At the r2SCAN+rVV10 level, 4Hc-tantalum diselenide shows a formation enthalpy of -0.94 eV per atom.
According to r2SCAN+rVV10, Ba4 Cu1 F4 Na3 Te4 (space group P4̄2m, No. 111) has a formation enthalpy of -2.41 eV per atom.
At the DFT (r2SCAN) level, Al1 Fe3 Hf1 Sc1 (space group P6₃mc, No. 186) shows a formation enthalpy of -0.30 eV per atom.
At the r2SCAN+rVV10 level, In1 Li3 Te3 (space group Cmc2₁, No. 36) shows a formation enthalpy of -0.87 eV per atom.